DFT results

Formula & Case & Method & Remark & E$_{bind}$(H) referenced to H interstitial 5.7 Å deep in a-Si$_{3}$N$_{4}$, E$_{F}$ = E$_{C}$ of Al$_{0.25}$Ga$_{0.75}$N, positive for binding [eV] \\
\hline
Si dangling bond with three N back-bonds plus an added H atom near the interface between Si$_{3}$N$_{4}$ and the polar faces of Al$_{0.25}$Ga$_{0.75}$N & N-face (000-1) Al$_{0.25}$Ga$_{0.75}$N/a-Si$_{3}$N$_{4}$ interface 2, 1.0 Å into the Si$_{3}$N$_{4}$ & DFT-HSE06 & one site in one model; a lower structure may be missing; the defect moves or rebonds away from this site; not checked against measurements & 0.67 \\